Calculated properties

Q: What does HSE give for Hf substituting for V in Ti2V2GeSi in P4mm (1 in 8)?
A: The density of states within about 0.4 eV of the Fermi energy is 0.446 states/eV per atom.

Q: What does GGA-PBEsol give for orthorhombic NTi₃Zn in Cmcm?
A: The density of states within about 0.4 eV of the Fermi energy is 0.711 states/eV per atom.

Task: estimate the r2SCAN+SOC result for a Pb-for-Ga substitution in orthorhombic AlGaNbTi in Pmmm (1/8 substitution).
Answer: density of states within about 0.4 eV of the Fermi energy 0.518 states/eV per atom

Q: What does DFT-LDA give for orthorhombic B₂MoNb in Amm2?
A: The density of states within about 0.4 eV of the Fermi energy is 0.382 states/eV per atom.

Q: What does r²SCAN give for a P-for-Se substitution in monoclinic CS₂SeY₄ in P2/m (with 16.7% phosphorus)?
A: The density of states within about 0.4 eV of the Fermi energy is 0.271 states/eV per atom.

Q: What does GGA-PBEsol give for a neutral Sr-site vacancy in cubic BaCoO₆SrW in F4̄3m (40-site supercell) (remark: not the ground state)?
A: The density of states within about 0.4 eV of the Fermi energy is 0.376 states/eV per atom, the spin polarisation near the Fermi level is -78.60 %, the net spin magnetisation per cell is 14 μ_B and the maximum atom-resolved spin moment is 2.768 μ_B.

Q: What does DFT-LDA give for monoclinic SSe₇Ta₂Zr₂ in Pm (two solute atoms near each other)?
A: The density of states within about 0.4 eV of the Fermi energy is 0.397 states/eV per atom.

Task: estimate the r²SCAN result for a Mn-for-Mg substitution in tetragonal MgO₄V₂ in I4₁/amd (1/4 substitution) (remark: not the ground state).
Answer: density of states within about 0.4 eV of the Fermi energy 0.439 states/eV per atom, spin polarisation near the Fermi level 99.67 %, net spin magnetisation per cell 21 μ_B and maximum atom-resolved spin moment 4.160 μ_B

Task: estimate the DFT-LDA result for a neutral native P interstitial in rhombohedral P₂YZr in R3̄m (28-site supercell).
Answer: density of states within about 0.4 eV of the Fermi energy 0.371 states/eV per atom

Task: estimate the optPBE-vdW result for a neutral interstitial O atom in monoclinic Fe₇Hf₂ in C2/m (36-site supercell).
Answer: density of states within about 0.4 eV of the Fermi energy 0.986 states/eV per atom, spin polarisation near the Fermi level -24.98 %, net spin magnetisation per cell 54.77 μ_B and maximum atom-resolved spin moment 2.272 μ_B

Q: What does HSE12s give for a neutral Fe vacancy in FeCoGa in I4mm (27-atom cell)?
A: The density of states within about 0.4 eV of the Fermi energy is 0.228 states/eV per atom, the spin polarisation near the Fermi level is -15.32 %, the net spin magnetisation per cell is 40.1 μ_B and the maximum atom-resolved spin moment is 3.267 μ_B.

Task: estimate the HSE result for a neutral Mg-site vacancy (site 3 of 3) in tetragonal Mg₃Pd₄Y in P4/mmm (32-site supercell).
Answer: density of states within about 0.4 eV of the Fermi energy 0.320 states/eV per atom

Task: estimate the optPBE-vdW result for D022 InPd₃.
Answer: density of states within about 0.4 eV of the Fermi energy 0.550 states/eV per atom

Task: estimate the HSE result for neutral Au on the Pd site in rhombohedral AuCa₄Pd₂ in R3̄m (28-site supercell).
Answer: density of states within about 0.4 eV of the Fermi energy 0.418 states/eV per atom

Q: What does HSE give for an As-for-Si substitution in tetragonal GdMnSi in P4/nmm (1/8 substitution)?
A: The density of states within about 0.4 eV of the Fermi energy is 0.448 states/eV per atom, the spin polarisation near the Fermi level is -19.55 %, the net spin magnetisation per cell is 90.97 μ_B and the maximum atom-resolved spin moment is 7.341 μ_B.

Q: What does GGA-PBEsol give for Pb substituting for V (14-fold site) in Ta3NbV6Si6 in Amm2 (16.7% Pb)?
A: The density of states within about 0.4 eV of the Fermi energy is 0.719 states/eV per atom.